| Formula | Symmetry | System | Method | Result |
|---|---|---|---|---|
| Mo1 Nb1 S8 W2 | P3m1 | -0.5% biaxial strain in the (0001) plane | r2SCAN+D3(BJ) | lattice constant a 3.192 Å; lattice constant c 24.61 Å; density 6.217 g/cm³; mean distance to the nearest neighbour 2.416 Å; shortest distance from W to its first shell of neighbours 2.409 Å; longest distance from W to its first shell of neighbours 2.410 Å |
| ordered GeS₀.₅Te₀.₅ | Pm | +0.8% biaxial strain in the (001) plane | PBE | lattice constant a 4.384 Å; lattice constant b 4.038 Å; lattice constant c 5.999 Å; density 4.801 g/cm³; mean distance to the nearest neighbour 2.565 Å; shortest distance from Ge to its first shell of neighbours 2.432 Å |
| Bi2 Fe1 O6 Ti1 | Amm2 | -3% biaxial strain in the (001) plane | PBE | lattice constant a 6.945 Å; lattice constant b 6.139 Å; lattice constant c 7.213 Å; density 6.671 g/cm³; mean distance to the nearest neighbour 1.932 Å; shortest distance from Ti to its first shell of neighbours 1.808 Å |
| C6 Si5 V1 | P-4m2 | at 5 GPa | PBEsol | lattice constant a 3.068 Å; lattice constant c 13.10 Å; density 3.549 g/cm³; mean distance to the nearest neighbour 1.875 Å; shortest distance from V to its first shell of neighbours 1.918 Å; longest distance from V to its first shell of neighbours 1.918 Å |